Simulation summary

crystal, theory, remark, RA product [fΩ m²], mean electron reflection probability [%], areal Landauer conductance [×10¹⁵ S/m²]
the (10-16)[1-210] symmetric tilt grain boundary in hcp Ti, PBEsol + Landauer transport, the same calculation in r2SCAN missed its lab check; its magnetic state is unsure, 2.17, 60.6, 0.2794
"hcp Hf bicrystal boundary of symmetric tilt type, GB plane (30-31), tilt axis [1-210]", r2SCAN + Landauer transport, this method missed its lab check, 2.95, 60.2, 0.2039
(33-65) twinning boundary in the WC-type phase of TaN, LDA + Landauer transport, "the same calculation in r2SCAN missed its lab check on pure metals' clean boundaries; a lower structure may exist; sensitive to the cell, as the crystal has few channels; its magnetic state is unsure", 45.7, 65.7, 0.01438